DFT results

With PBE+rVV10L, we obtain for Al4 Ni3 [C2/m] a density of states at the Fermi energy of 0.523 states/eV per atom.
Calculations on RuCoAl2 [P4/mmm] with PBEsol yield a density of states at the Fermi energy of 0.559 states/eV per atom and an average Fermi velocity of 3.926 10⁵ m/s.